Calculated properties

Q: What does r2SCAN+rVV10 give for the ligand transfer F* + SiCl4 → Cl* + SiFCl3, which hands Cl to the added Zn atom (originally bonded to 5 F) on ZnF2(110) + 1 ZnF2 unit (A = 1.65 nm² per surface cell) (remark: not checked against measurements; the product has a lower form)?
A: The reaction energy (from the separated reactants to the separated products) is -0.51 eV and the desorption energy of the gaseous product is 0.87 eV.

Task: estimate the rev-vdW-DF2 result for adsorbed NO on Ru(0001) with preadsorbed O at 9.8 atoms/nm² (lateral cell area: 1.02 nm²) (remark: this method missed its lab check on clean surfaces).
Answer: adsorption energy (negative if bound) -2.39 eV and change in adsorption energy from the clean surface (positive if weaker) 0.48 eV

Task: estimate the G0W0@ωB97X-D3(BJ)//ωB97X-D3(BJ) result for gaseous InMe2(CH2tBu) (name: dimethyl(neopentyl)indium).
Answer: binding energy of occupied level 1 (counted from the highest, with levels of like energy grouped) 8.7 eV

Task: estimate the rev-vdW-DF2 result for the band of the O-H stretch of weakly hydrogen-bonded OH bonded to Si (the higher in wavenumber of 2 such; 4 modes per cell) on α-cristobalite SiO2(101) slab bearing 4.9 single silanols (≡Si-OH) per square nanometer of surface (A_cell = 1.6 nm²) (remark: not checked against measurements).
Answer: infrared intensity (per cell, field normal to the surface) 10 km/mol

Task: estimate the PBEsol on HSE06 geometries result for the (W_Hf–Lu_Hf) defect complex in monoclinic HfO2 (P21/c) (charge 0, spin 1/2, about C1 symmetry, nucleus: O with 1 W at 1.96 Å, 1 Hf at 2.04 Å and 1 Lu at 2.17 Å, 1.96 Å from the atom with the most spin).
Answer: isotropic ¹⁷O hyperfine coupling a 1.85 MHz, axial ¹⁷O hyperfine coupling b (A∥ = a + 2b) -3.86 MHz, quadrupole coupling eQVzz/h of ¹⁷O -2.61 MHz and net spin on the atom (in its Voronoi cell) 0.031 electrons

Task: estimate the PBEsol on r2SCAN geometries result for Bi_C in TiC (Fm-3m) (chemical potentials bounded by the elemental phases or spontaneous vacancy formation, competing compounds not considered) (remark: not checked against measurements).
Answer: solution energy (Ti-rich, Bi from bulk Bi) 7.23 eV and solution energy (C-rich, Bi from bulk Bi) 7.90 eV

Q: What does r2SCAN give for an O atom (bonded to 3 In; 3.11 Å from the defect) at an O vacancy holding one H (charge +1; as H on metal; the missing O was bonded to 2 In and 1 Ga; nearest metals Ga at 1.9 Å, In at 2.1 Å, In at 2.2 Å, In at 3.4 Å and In at 3.6 Å) in amorphous indium gallium oxide with an atomic In:Ga ratio of 2:1 (remark: such values missed their lab check; a learned potential made the glass)?
A: The quadrupole coupling C_Q of ¹⁷O is 3.33 MHz and the field-gradient asymmetry η is 0.30.

Q: What does r2SCAN ΔSCF give for a Si atom (bonded to 3 O at 1.63 to 1.65 Å and 1 Si at 2.41 Å; 1.5 Å from the defect's centre; 3.0 Å into the amorphous SiO2 from the electrode's outer plane) at an O vacancy (3.9 Å into the amorphous SiO2 from the electrode's outer plane) in a stack of TaN(001)/a-SiO2/TaN(001) (+4.0 O/nm²) (remark: atoms' shifts narrowly missed their lab check; one small model of the interface; the shift's zero is unsure by a few tenths of an eV; the frozen core made Si's shifts 12% too large in test molecules)?
A: The core-level Si 2p binding-energy shift (relative to the mean line 3 to 5.5 Å from the metal in the amorphous SiO2 without the defect) is -1.03 eV.

Q: What does ωB97M-V/SMD//B3LYP-D4 give for the aqueous cleavage of the Si-N bond of Si(CH2SiH3)(OH)2-NHSiH3 (a cluster model of SiCN) by H2PO4⁻ (3 further explicit waters, etchant at 1 mol/L, associative path) (remark: this method missed its lab check)?
A: The Gibbs energy of the reactant complex relative to the separated reactants (25 °C) is 14.1 kJ/mol, the Gibbs energy of the first transition state relative to the separated reactants (Si-O forms, 25 °C) is 63.4 kJ/mol, the Gibbs energy of the intermediate relative to the separated reactants (adduct, 25 °C) is 8.0 kJ/mol and the Gibbs energy of the product complex relative to the separated reactants (25 °C) is -30.9 kJ/mol.

Task: estimate the BEEF-vdW on rev-vdW-DF2 geometries result for an ordered monolayer of the carboxylic acid C9H18O2 (R-COOH → RCOO* + ½ H2, R = octyl) on (110) face of bare copper (coverage 4.46 molecules nm⁻², 2 per surface cell) (remark: not checked against measurements).
Answer: work function of the uncoated surface 4.65 eV

Task: estimate the r2SCAN result for Ga substituting for Si at the 90° Si-core basal Shockley partial in SiC (P63mc) (4H polytype, Burgers vector 1/3⟨1-100⟩, line along ⟨11-20⟩, glide plane (0001), core structure: glide set, with the single-period reconstruction, one defect per 12.3 Å of line).
Answer: distance from Ga to its nearest atom (in the bulk, charge -1) 2.00 Å and Löwdin charge of Ga (in the bulk, charge -1) 0.53 e

Task: estimate the PBEsol on HSE06 geometries result for Tc on In's site in bixbyite In2O3 (Ia-3) (charge +3, spin 1/2, on the In site with 6 O at a mean 2.19 Å, about C2 symmetry, nucleus: In with 6 O at 2.10 to 2.34 Å, 3.4 Å from the atom with the most spin, mean of 2 alike).
Answer: quadrupole coupling eQVzz/h of ¹¹⁵In 139 MHz and net spin on the atom (in its Voronoi cell) 0.012 electrons

Task: estimate the RPBE on r2SCAN geometries result for Ru_Si in Pd2Si (P-62m) (most favorable crystallographically distinct site, rich conditions limited only by the pure elements or spontaneous vacancies, no other intermetallics or compounds included) (remark: not checked against measurements).
Answer: solution energy (Pd-rich, Ru from bulk Ru) 1.27 eV and solution energy (Si-rich, Ru from bulk Ru) 3.26 eV

Q: What does r2SCAN ΔSCF on HSE06+D3(BJ) geometries give for an O atom (bonded to 3 Hf at 1.96 to 2.24 Å; 1.9 Å from the defect's centre; 3.8 Å into the amorphous HfO2 from the interface) at an O vacancy (charge +2; 4.2 Å into the amorphous HfO2 from the interface) in a stack of single-layer WSe2 with an amorphous HfO2 overlayer (remark: atoms' shifts narrowly missed their lab check; one small model of the interface; atoms move off their sites)?
A: The core-level O 1s binding-energy shift (relative to the mean line inside the amorphous HfO2 without the defect) is 0.42 eV.

Task: estimate the r2SCAN result for antipolar orthorhombic (Pbca) Hf0.5Zr0.5O2 with Se on 1.56% of the anion sites (cell and ions relaxed to zero stress, single Hf16Zr16O63Se SQS cell) (remark: not checked against measurements).
Answer: energy relative to the polar Pca21 phase -13.3 meV per formula unit

Q: What does r2SCAN+rVV10 give for O_1 on Pt(100) (remark: this method missed its lab check on barriers)?
A: The hopping diffusion barrier in the easiest direction is 0.281 eV.

Q: What does HSE06 on r2SCAN geometries give for an O atom (neighbours Ga at 1.88 Å (which has 4 O), Ga at 1.93 Å (4 O), Ga at 1.94 Å (5 O); 2.36 Å from the defect) at an O vacancy (charge 0; the missing O was bonded to 3 Ga; nearest metals Ga at 1.5 Å, Ga at 1.6 Å, Ga at 2.1 Å, Ga at 3.2 Å and Ga at 3.4 Å) in amorphous Ga2O3 (a-Ga2O3) (remark: such values missed their lab check; a learned potential made the glass)?
A: The quadrupole coupling C_Q of ¹⁷O is 5.20 MHz and the field-gradient asymmetry η is 0.21.

Task: estimate the r2SCAN result for Na on Mg's site next to Ti on Mg's site in MgO (Fm-3m) (in its lowest form at each charge) (remark: the supercell may bias an open shell's anisotropy; not checked against measurements).
Answer: lowest principal value of the elastic dipole (positive if it expands the crystal) (charge -1, Fermi level at the valence band top) 8.2 eV, middle principal value of the elastic dipole (positive if it expands the crystal) (charge -1, Fermi level at the valence band top) 8.6 eV and highest principal value of the elastic dipole (positive if it expands the crystal) (charge -1, Fermi level at the valence band top) 10.9 eV

Q: What does PBEsol give for silver atoms randomly occupying titanium lattice sites in TiSi2 (Fddd) (concentration 36% on the titanium sublattice, 11.9 per 100 sites overall)?
A: The density is 4.79 g/cm³ and the volume change from the perfect crystal with as many sites (uncertain by 0.5 points or more) is 5.1 %.

Q: What does HSE06 give for V_W in 2H-WSe2 (P63/mmc) (overall spin moment 3 μB when the defect charge is -1, 2 μB when it is -2) (remark: the spin is unsure; an unsure charge correction)?
A: The mass-weighted displacement ΔQ between the charge states (-1/-2) is 3.27 amu^½ Å and the largest displacement of an atom between the charge states (-1/-2) is 0.18 Å.

Task: estimate the HSE06 (relaxed in HSE06) result for Cl_O in amorphous In-Ga oxide (In:Ga = 1:5) (remark: a learned potential made the glass; not checked against measurements; some of its traps are shallow in r2SCAN, and may ionise in a larger cell).
Answer: standard deviation over sites of the transition level (+1/-1) 0.34 eV

Q: What does r2SCAN+rVV10 give for a neutral In atom on Si's site in Si(001)-2×1 with an P top layer, adsorbate-free (lateral cell size 2.36 nm²) (remark: includes a rearrangement of the surface)?
A: The Hirshfeld charge of the In atom (in the third atomic layer (under a dimer row)) is 0.08 e.

Task: estimate the ωB97M-V/C-PCM//B3LYP-D4 result for the aqueous cleavage of the Ge-Si bond of GeH2F-SiH3 (a cluster model of SiGe) by water (3 further explicit waters, in pure water, direct path with no adduct) (remark: this method missed its lab check; ωB97M-V's barriers for Ge and SiGe are far above those from measured etch rates).
Answer: Gibbs energy barrier at 25 °C (largest rise from the reactants or any minimum reached first) 178.7 kJ/mol and log10 of the Eyring rate per bond in s⁻¹ (25 °C, in pure water) -18.5

Q: What does r2SCAN ΔSCF on r2SCAN+rVV10 geometries give for a Cl atom (in BCl2; bonded to B; accepting an H bond from O; one of 2 alike) of the adsorbed product of the step O-H* + BCl3 → O-BCl2* + HCl on hydroxylated w-ZnO(10-10), 3.0 OH_t + 3.0 OH_b + 3.0 H2O per nm² (adsorbate coverage of 0.75 per nm²) (remark: not checked against measurements; the product may have lower forms)?
A: The core-level Cl 2p3/2 binding-energy shift (relative to Cl bonded to B in gaseous BCl3) is -3.18 eV, the initial-state part of the Cl 2p3/2 shift (relative to Cl bonded to B in gaseous BCl3) is -1.73 eV and the final-state (screening) part of the Cl 2p3/2 shift (relative to Cl bonded to B in gaseous BCl3) is -1.45 eV.

Q: What does r2SCAN give for the (Zn_Ga–Mg_Ga) defect complex in GaN (most favourable atomic arrangement for each defect charge) (remark: not checked against measurements)?
A: The lowest principal value of the elastic dipole (positive if it expands the crystal) (charge 0) is 3.2 eV, the middle principal value of the elastic dipole (positive if it expands the crystal) (charge 0) is 3.5 eV and the highest principal value of the elastic dipole (positive if it expands the crystal) (charge 0) is 7.6 eV.

Task: estimate the LAK on r2SCAN geometries result for wurtzite CdS (P63mc) with In on 1.39% of the Cd sites (2.8×10²⁰ cm⁻³) (periodic array of neutral dopants, at the undoped r2SCAN+rVV10 lattice, no spin-orbit coupling) (remark: the same calculation in HSE06 missed its lab check).
Answer: optical effective mass along c (undoped host with as many electrons in rigid bands) 0.300 m_e and optical effective mass perpendicular to c (undoped host with as many electrons in rigid bands) 0.325 m_e

Q: What does RPBE give for Si dangling bond back-bonded to two Si and one O near the HfSiO4/Si(001) interface (0.6 Å into the Si from interface 2, the lower (001) face of Si against HfSiO4, total charge 0, reaction: Si• + H2S → Si-SH + H) (remark: one path at one site in one model; the bonds that change differ from those named; the released atom ends up bonded, not free; not checked against measurements)?
A: The energy of the transition state relative to the neutral dangling bond alone and H2S in the gas is 1.94 eV and the energy of the final state relative to the neutral dangling bond alone and H2S in the gas is 1.26 eV.

Q: What does rev-vdW-DF2 give for the bond-breaking step that turns adsorbed CH3CNCH3 into adsorbed CH3CNCH2 plus hydrogen adatom on Co/Si-terminated CoSi2(110) (remark: this method missed its lab check)?
A: The activation barrier from the adsorbed reactant is 1.13 eV.

Task: estimate the TASK on r2SCAN geometries result for C-doped AlP (F-43m, 3.8×10²⁰ cm⁻³, 1.56% of Al sites substituted) (non-SOC calculation, ordered array of neutral impurities, host at its undoped r2SCAN lattice constants) (remark: not checked against measurements).
Answer: share of the conduction band edge on C 2.1 % and spin splitting of the conduction band edge (minority minus majority) 0.031 eV

Task: estimate the RPBE result for W-for-Co substitution at the coincidence-site-lattice interface of CoSi2(111) (Si-terminated) and TaN(0001) (WC-type, N-terminated) (0.86 nm² of interface per solute atom, surface cell ratio 7:12, relative rotation 10.9°, residual TaN strain -2.2% / -2.2%) (remark: the same calculation in r2SCAN missed its lab check; an idealized interface, with no sites tried inside the TaN; a lower structure may exist; the clean interface may be only metastable; the conductor would break within itself first; the fracture surfaces are metastable).
Answer: Rice-Wang change in the work of separation per solute atom (negative if embrittling) (solute on the CoSi2 fracture surface) 1.82 eV

Task: estimate the ωB97M-V/SMD//B3LYP-D4 result for the aqueous cleavage of the Si-O bond of Si(OH)3-OC2H5 (a cluster model of deposited SiO2) by HF with H3O⁺ (associative route in 1 M pre-associated etchant with 3 extra explicit solvent waters, an alternative to the lowest-lying route located) (remark: this method missed its lab check).
Answer: Gibbs energy barrier at 25 °C (largest rise from the reactants or any minimum reached first) 66.1 kJ/mol

Q: What does r2SCAN ΔSCF on r2SCAN+rVV10 geometries give for an F atom (bonded to Hf, and to Ti of the surface; one of 3 alike) of intact adsorbed HfF4 on hydroxylated anatase TiO2(001), with 4.7 terminal OH per nm² (coverage 0.78 per nm²) (remark: its lab check passed, but had no case like this; the real surface's full reconstruction is left out)?
A: The core-level F 1s binding energy (from the vacuum level of the adsorbate-free surface, calibrated to one measured line) is 690.40 eV.